Task: estimate the ωB97X-D3(BJ) result for the gas-phase protolysis PtCl2(CO)2 + HN(CH3)2 → Pt(N(CH3)2)Cl(CO)2 + HCl.
Answer: Pt-N distance (new bond in the first product) 2.02 Å, Pt-N Mayer bond order (new bond in the first product) 0.70, Hirshfeld charge on the Pt in the first product 0.35 e, H-Cl distance (new bond in the second product) 1.28 Å and H-Cl Mayer bond order (new bond in the second product) 0.99